compound; case; method; remark; result
am-In2O3; "In atom (bonded to 5 O; to 6 O without the defect; 2.06 Å from the defect) at an O vacancy (charge +2; the missing O was bonded to 3 In; nearest metals In at 2.1 Å, In at 2.1 Å, In at 2.3 Å, In at 3.5 Å and In at 3.6 Å)"; LAK on r²SCAN geometries; "such values missed their lab check, which had only other elements; a learned potential made the glass; includes a lasting rearrangement of the glass"; QCC C_Q for In-115 219 MHz
low-density a-InGaZnO4 (ρ = 5.53 g/cm³); "In atom (with a share of the trapped electrons; neighbours O at 2.22, 2.31, 2.36 and 2.43 Å; nearest metal Zn at 2.96 Å; 2.47 Å from the defect) at interstitial H (charge -1; as a hydroxyl; nearest metals Zn at 2.4 Å, In at 2.5 Å, In at 2.5 Å, In at 2.6 Å and Ga at 2.9 Å)"; HSE06 on r²SCAN geometries; "such values missed their lab check, which had only other elements; a learned potential made the glass; it may ionize in a larger cell; metals trap two of the electrons, and in HSE06 such forms are almost never as stable as charge +1"; "QCC C_Q for In-115 181 MHz; asymmetry parameter of the nuclear quadrupole interaction 0.73"
amorphous In-Ga-Zn oxide (In:Ga:Zn = 2:1:2); "In atom (bonded to 5 O; 2.93 Å from the defect) at an O vacancy (charge 0; the missing O was bonded to 2 In and 2 Zn; nearest metals Zn at 1.8 Å, In at 1.9 Å, Zn at 2.2 Å, In at 2.5 Å and In at 2.9 Å)"; LAK on r²SCAN geometries; "such values missed their lab check, which had only other elements; a learned potential made the glass; it may ionize in a larger cell"; QCC C_Q for In-115 91 MHz
amorphous oxide with a metal composition of In:Ga:Zn = 2:2:1; In atom (bonded to 4 O at 2.01 to 2.10 Å), defect-free quenched configuration #2; r²SCAN; "such values missed their lab check, which had only other elements; a learned potential made the glass"; "QCC C_Q for In-115 241 MHz; asymmetry parameter of the nuclear quadrupole interaction 0.67"
amorphous oxide with a metal composition of In:Ga:Zn = 3:1:2; In atom (bonded to 5 O at 2.09 to 2.19 Å), defect-free quenched configuration #3; r²SCAN; "such values missed their lab check, which had only other elements; a learned potential made the glass; the sign means little, as η is near 1"; "QCC C_Q for In-115 222 MHz; asymmetry parameter of the nuclear quadrupole interaction 0.92"
amorphous In-Ga-Zn oxide (In:Ga:Zn = 5:1:6); In atom (bonded to 5 O at 2.08 to 2.27 Å), defect-free, quenched sample 3; HSE06 on r²SCAN geometries; "such values missed their lab check, which had only other elements; a learned potential made the glass"; QCC C_Q for In-115 282 MHz
amorphous In-Zn oxide (In:Zn = 5:1); "In atom (bonded to 6 O; to 5 O without the defect; 2.61 Å from the defect) at interstitial H (charge -1; as a hydroxyl; nearest metals In at 2.5 Å, In at 2.6 Å, In at 2.6 Å, In at 2.7 Å and In at 3.0 Å)"; r²SCAN; "such values missed their lab check, which had only other elements; a learned potential made the glass; it may ionize in a larger cell; metals trap two of the electrons, and in HSE06 such forms are almost never as stable as charge +1; includes a lasting rearrangement of the glass"; "QCC C_Q for In-115 233 MHz; asymmetry parameter of the nuclear quadrupole interaction 0.17"
amorphous In-Ga-O with In:Ga = 3:1; "In atom (bonded to 6 O; 2.62 Å from the defect) at interstitial H (charge -1; as a hydroxyl; nearest metals In at 2.6 Å, In at 2.6 Å, In at 2.6 Å, In at 2.8 Å and In at 3.1 Å)"; HSE06 on r²SCAN geometries; "such values missed their lab check, which had only other elements; a learned potential made the glass; it may ionize in a larger cell; metals trap two of the electrons, and in HSE06 such forms are almost never as stable as charge +1; includes a lasting rearrangement of the glass"; QCC C_Q for In-115 -155 MHz